| Compound | System | Method | Remark | Wiberg bond index of the Ge–Se bond to the leaving group | IAO net charge q(Ge) of the central atom [e] | net atomic charge of the leaving Se from IAO population analysis [e] | Wiberg index of the developing Ge···Br bond |
|---|---|---|---|---|---|---|---|
| transition state in the aqueous cleavage of the Ge-Se bond of GeH2(OH)-SeGeH3 (a cluster model of GeSe) by HBr | 3 further explicit waters, etchant at 1 mol/L, its parts already together, direct path with no adduct; at this point: Ge-Br forms and Ge-Se breaks | ωB97M-V/SMD//B3LYP-D4 | the vibrations don't confirm a saddle | 0.14 | 0.91 | -0.83 | 0.83 |